Calculations on WF3 adsorbed on Si-terminated tetragonal WSi2(112) with rev-vdW-DF2 (remark: some starts fell apart, so it may be short-lived) yield a minimum adsorbate–surface W–Si distance of 2.51 Å, a shortest W(adsorbate)–W(surface) bond length of 3.30 Å, a minimum adsorbate–surface F–Si distance of 1.76 Å and a longest W-F bond length in the adsorbate of 2.30 Å.